DFT results

transition-state theory on r2SCAN+rVV10 predicts that a single Ru adatom at a B step (with a triangular microfacet) of Ir(111) (remark: this method missed its lab check on barriers; functionals disagree on its spin) has a ledge-diffusion hop rate per path along the step bottom at 25 °C of 0.016 s⁻¹, a ledge-diffusion hop rate per path along the step bottom at 100 °C of 11 s⁻¹, a ledge-diffusion hop rate per path along the step bottom at 250 °C of 19000 s⁻¹ and a ledge-diffusion hop rate per path along the step bottom at 400 °C of 1.2e+06 s⁻¹.

transition-state theory on RPBE with r2SCAN+rVV10's prefactor predicts that a lone silver adatom at a close-packed Ag(100) step (remark: the same calculation in r2SCAN+rVV10 missed its lab check on barriers) has a ledge-diffusion hop rate per path along the step bottom at 25 °C of 4.9e+08 s⁻¹, a ledge-diffusion hop rate per path along the step bottom at 100 °C of 2.7e+09 s⁻¹, a ledge-diffusion hop rate per path along the step bottom at 250 °C of 1.9e+10 s⁻¹ and a ledge-diffusion hop rate per path along the step bottom at 400 °C of 5.8e+10 s⁻¹.